DFT results

Ni₉Fe₂Mn (space group P4/mmm), (001) in-plane biaxial strain of -0.8% by PET-OMat-S (machine-learned potential) -> energy relative to the unstrained cell 1.061 meV/atom, mean in-plane stress, positive in tension -1.937 GPa
Nb₂TaN₃ (space group Cm), (001) in-plane biaxial strain of +1.5% by PET-OMAD-S (machine-learned potential) -> energy relative to the unstrained cell 8.555 meV/atom, mean in-plane stress, positive in tension 8.586 GPa
yttrium orthoaluminate (space group R-3c), uniaxially strained by +1% along [0001] by DFT (PBE) -> energy relative to the unstrained cell 1.048 meV/atom, uniaxial stress, positive in tension 3.224 GPa
TaTiO₄ (space group Pmn2₁), (100) in-plane biaxial strain of +2% by PET-OMat-S (machine-learned potential) -> energy relative to the unstrained cell 9.738 meV/atom, mean in-plane stress, positive in tension 6.554 GPa
Ge3Si (space group P3m1), -0.5% uniaxial strain along [0001] by Tersoff (force field) -> energy relative to the unstrained cell 0.274 meV/atom, uniaxial stress, positive in tension -0.801 GPa
Co2SbAsS2 (space group P21), +1.6% biaxial strain in the (001) plane, other dimensions held by PET-MAD-S 1.6 (machine-learned potential) -> energy relative to the unstrained cell 7.802 meV/atom, mean in-plane stress, positive in tension 4.848 GPa
M'-type yttrium tantalate, (001) in-plane biaxial strain of -2.25% by DFT-LDA -> energy relative to the unstrained cell 12.27 meV/atom, mean in-plane stress, positive in tension -7.705 GPa
Sc4AlN5 (space group R-3m), +3% biaxial strain in the (0001) plane, other dimensions held by DFT-LDA -> energy relative to the unstrained cell 31.43 meV/atom, mean in-plane stress, positive in tension 15.30 GPa
Mg₃GeO₄ (space group Cm), +3% biaxial strain in (010), no Poisson relaxation by rev-vdW-DF2 -> energy relative to the unstrained cell 9.321 meV/atom, mean in-plane stress, positive in tension 4.267 GPa
Zn₅CdS₆ (space group R3m), uniaxially strained by +1% along [0001] by Stillinger-Weber (force field) -> energy relative to the unstrained cell 0.518 meV/atom, uniaxial stress, positive in tension 0.787 GPa
MnNbP (space group Pnma), uniaxial [010] strain of -3%, laterally clamped by DFT (PBE) (remark: doubtful) -> energy relative to the unstrained cell 11.87 meV/atom
Mo₃WSe₂Te₆ (space group P3m1), (0001) in-plane biaxial strain of +2.4% by rVV10 -> energy relative to the unstrained cell 13.14 meV/atom, mean in-plane stress, positive in tension 3.313 GPa